BaMn2Ge2 (space group I4/mmm, tetragonal); r2SCAN; incompressibility 57 GPa
ordered Hf0.5Zr0.5N (space group R-3m, rhombohedral), F at an interstitial site (F_i); PBEsol; F binding energy (one added atom) -0.20 eV; relaxation volume of one F interstitial 11.2 Å³; change in the cell's net magnetic moment due to a single fluorine interstitial 0.00 μ_B
Fe5Pt3(103) surface (space group P4/mmm, tetragonal); r2SCAN; E_surf 2.02 J/m^2
LuNi2Ge2 (space group I4/mmm, tetragonal); r2SCAN; magnetization M 0.00 Bohr magnetons per atom